Computed values

GGA-PBEsol predicts that tetragonal Y2Ni4AlSi3 (P-4m2) (-0.8% biaxial strain in the (001) plane) has a strain energy E_s of 1.170 meV/atom and an average of the two in-plane principal stresses (tension taken as positive) of -1.506 GPa.
PET-OMat-S (machine-learned potential) predicts that orthorhombic PtCuPTe2 (Cmc21) (+2% biaxial strain in the (100) plane, other dimensions held) has a strain energy E_s of 10.05 meV/atom and an average of the two in-plane principal stresses (tension taken as positive) of 3.470 GPa.
PET-OMAD-S (machine-learned potential) predicts that orthorhombic perovskite YScO3 (-2% uniaxial strain along [001]) has a strain energy E_s of 3.172 meV/atom and an applied uniaxial stress (σ > 0 for tension) of -4.185 GPa.
GGA-PBEsol gives a 2D slab of TiSSe (+4% uniaxial strain in its plane, at right angles to a shortest lattice vector) a strain energy E_s of 10.58 meV/atom and a uniaxial membrane stress (negative in compression) of 2.700 N/m.